Simulation summary

DFT (PBEsol) gives the calcium magnesium mercury oxide Ca<sub>2</sub>MgHg<sub>3</sub>O<sub>6</sub> in C2/m, no. 12 a mean interatomic distance between magnesium and its 6 nearest neighbouring atoms of 2.141 angstrom and a mean interatomic distance between calcium and its 6 nearest neighbouring atoms of 2.336 angstrom.
r2SCAN meta-GGA gives H<sub>2</sub>MgHgO<sub>2</sub>F<sub>2</sub> in Pm, no. 6 a mean interatomic distance between magnesium and its 6 nearest neighbouring atoms of 2.065 angstrom and a mean interatomic distance between mercury and its 6 nearest neighbouring atoms of 2.372 angstrom.